Q: What does r²SCAN give for a Zn atom (neighbours O at 2.04, 2.06, 2.14 and 2.25 Å; H at 1.80 Å; nearest metal Zn at 2.74 Å; 1.8 Å from the defect) at an O vacancy holding one H (charge +1; as H on metal; the missing O was bonded to 1 In and 3 Zn; nearest metals Zn at 1.9 Å, Zn at 2.0 Å, In at 2.0 Å, Zn at 2.8 Å and Zn at 3.3 Å) in amorphous InGaZnO4 (remark: not checked against measurements; a learned potential made the glass; includes a lasting rearrangement of the glass; without the cell's charged background, about 0.2 eV higher per unit of positive charge; with the core hole its sign may differ)?
A: The Zn 1s binding energy shift in the initial-state approximation, relative to the Zn mean in the pristine film is 0.92 eV and the change in the atom's initial-state Zn 1s binding energy on introducing the defect is 0.64 eV.